Simulation summary

ordered Zr₀.₅Ti₀.₅S₃ (Pm)
functional: LDA
remark: doubtful: it includes the strain energy of another functional's geometry
energy of mixing from TiS3 and ZrS3 in the P21/m structure: 18.19 meV/atom